Calculated properties

The (110) surface of HfW2N4 in Pnnm was studied in r2SCAN, where its γ_surf equals 2.54 J/m^2. BaIrAs3 (100) in I4mm was studied in r2SCAN, where its γ_surf equals 0.53 J/m^2. Zr36Ni11PbN12 (101) in Pmm2 (spin-paired calculation) was studied in r2SCAN, where its γ_surf equals 1.71 J/m^2. Within r2SCAN, PdSe (001) in P42/mmc is found to have a γ_surf of 0.53 J/m^2. Co2AsP3 (100) in P21 (spin-paired calculation) was studied in r2SCAN, where its γ_surf equals 1.21 J/m^2. Within r²SCAN+rVV10, the (0001) surface of Ca4Cd2As2Se3 in P-3m1 is found to have a γ_surf of 0.70 J/m^2. Na3LiSn2O6 (10-1) in C2/m was studied in r2SCAN, where its γ_surf equals 0.86 J/m^2. Within r2SCAN, Ti5Ru8Ge3 (321) in Pm-3m (remark: may be polar) is found to have a γ_surf of 2.79 J/m^2. Ba2AgO3 (110) in Immm was studied in r²SCAN+rVV10, where its γ_surf equals 0.70 J/m^2. Ti2Al3 (001) in C2/m was studied in PBEsol, where its γ_surf equals 1.39 J/m^2. The (010) surface of CuSiB6 in Cmce (another cut) was studied in r2SCAN (remark: may be polar), where its γ_surf equals 1.87 J/m^2. Within r2SCAN, Li12Al13O26 (110) in P1 (remark: may be polar) is found to have a γ_surf of 1.26 J/m^2.